Calculated properties

compound, symmetry, case, theory, workfunction [eV]
AlC2Hf, P4/mmm, "(1 1 0) face, 13.5 Å film", MGGAC, 4.46